First-principles data

crystal  symmetry  system  method  result
tetragonal ordered Sc₀.₅In₀.₅N  P4/mmm, no. 123  under uniaxial strain of +0.5% in the [110] direction  PET-MAD-S 1.6 (machine-learned potential)  E_strained − E_unstrained 0.232 meV per atom; stress along the uniaxial loading direction (positive for tension) 1.266 GPa
rhombohedral ordered W₀.₂₅Mo₀.₇₅  R-3m, no. 166  under uniaxial strain of -1.2% in the [1-100] direction  EAM (force field)  E_strained − E_unstrained 2.450 meV per atom; stress along the uniaxial loading direction (positive for tension) -4.179 GPa
trigonal ordered In₀.₅Ga₀.₅P  P3m1, no. 156  [11-20], [1-100] shear strain component = +4.5%  PBE  E_strained − E_unstrained 5.356 meV per atom; shearing stress 1.686 GPa
spherocobaltite (CoCO₃)  -  ε = +3% along [0001], all other strain components zero  CHGNet 0.3.0 (machine-learned potential)  E_strained − E_unstrained 1.363 meV per atom; stress along the uniaxial loading direction (positive for tension) 1.809 GPa